DFT results

Formula & Symmetry & Theory & Bulk modulus K [GPa] \\
\hline
C5H5BrIN & P21/m, No. 11 & PET-MAD-S 1.6+D3(BJ) (machine-learned potential) & 11 \\
SnGeSi8 & Imm2, No. 44 & PET-MAD-S 1.6 (machine-learned potential) & 79 \\
TiZr2N & Immm & MACE-MPA-0 (machine-learned potential) & 131 \\
GdSbO4 & P2/c & PET-OMat-S (machine-learned potential) & 112 \\